{"formula": "KRbSnI6", "sg": "Pc", "xc": "PBEsol+D3(BJ)", "remark": "doubtful: it relaxed to a cell whose proportions differ from the given one's by over 8%", "volume [A^3/atom]": 37.4}
{"formula": "La3Zn2CdGa9", "sg": "No. 22", "xc": "r2SCAN", "volume [A^3/atom]": 20.3}
{"formula": "Na2CdBr2Cl2", "sg": "No. 65", "xc": "PBEsol", "volume [A^3/atom]": 26.3}
{"formula": "RbCdInI4Br2", "sg": "No. 5", "xc": "HSE06", "volume [A^3/atom]": 43.3}
{"formula": "ordered FeTe0.25Se0.75S", "sg": "No. 8", "xc": "mBEEF", "volume [A^3/atom]": 15.5}
{"formula": "AgZn2GaS2Se2", "sg": "No. 8", "xc": "PBEsol", "volume [A^3/atom]": 21.8}
{"formula": "V2Fe", "sg": "No. 164", "xc": "PBEsol", "volume [A^3/atom]": 11.7}
{"formula": "ThSe2Cl2", "sg": "C2/m", "xc": "r2SCAN+D3(BJ)", "volume [A^3/atom]": 29.6}
{"formula": "Hf2N", "sg": "P-3m1", "xc": "r2SCAN", "volume [A^3/atom]": 15.5}
{"formula": "LaCu2Au", "sg": "No. 63", "xc": "r2SCAN", "volume [A^3/atom]": 20.2}
{"formula": "TaSnPt2Se8", "sg": "No. 6", "xc": "rVV10", "volume [A^3/atom]": 24.2}
{"formula": "Ag3Al5", "sg": "No. 8", "xc": "EAM (force field)", "volume [A^3/atom]": 16.7}